Computed values

[GW (G0W0 from r2SCAN)] MgBeSe2 in I-42d: computed lowest direct bandgap = 4.54 eV, Z factor at the valence band edge = 0.80, Z_CBM = 0.83, computed band gap with SOC = 4.43 eV, computed spin-orbit-corrected direct band-gap energy = 4.43 eV
[r2SCAN+rVV10] C16H13Cl in P-1: computed lowest direct bandgap = 3.36 eV
[HSE06] Sr3CoTaO7 in Aea2: computed lowest direct bandgap = 2.94 eV, computed band gap with SOC = 2.43 eV
[HSE06] Ca2MnNbO6 in P2_1/c: computed lowest direct bandgap = 2.34 eV